Computed values

## Mg6PtAg2 (P-3m1), (10-10) surface, 8.1 Å film
r²SCAN+SOC results
remark: doubtful: the cells may differ in a second way, such as a distortion that only some of them made, so their differences needn't come from the stated change
electronic density of states near the Fermi level (within about 0.2 eV): 0.418 states/eV per atom

## Al$_{3}$Ga$_{3}$P$_{4}$As$_{2}$ (P3m1), neutral missing P atom (site 1 of 4), 48-atom cell, μ$_{i}$ = μ$_{i}$(pure element)
PBEsol results
formation enthalpy: 3.14 eV

## ordered La$_{2}$AsTe$_{0.5}$S$_{0.5}$ (Imma), neutral missing La atom (next to 3 As, 1 S and 2 Te), 32-atom supercell
r²SCAN results
electronic density of states near the Fermi level (within about 0.4 eV): 0.321 states/eV per atom

## BaH$_{2}$I$_{2}$O$_{7}$ (C2/c), As-on-O substitution (site 4 of 4), 1/14 substitution
GW (G0W0@r²SCAN) results
calculated energy gap between occupied and unoccupied states: 2.010 eV

## (11$\bar{2}$0) CuGe surface (P6$_{3}$/mmc), film thickness 11.3 Å
mBEEF results
electronic density of states near the Fermi level (within about 0.2 eV): 0.379 states/eV per atom

## lithium sodium carbonate (NaLiCO$_{3}$) (P$\bar{6}$2m), Cl-on-O substitution (5-fold site), 1/18 substitution
HSE06 results
energy of substitution: 3.84 eV

## Zr$_{2}$Be$_{17}$ (R$\bar{3}$m)
v2-sregTM results
electronic density of states near the Fermi level (within about 0.4 eV): 0.162 states/eV per atom

## CuThKS$_{3}$ (Cmcm), neutral missing S atom (5-fold site), 36-atom supercell
r²SCAN results
maximum host-atom displacement: 0.522 Å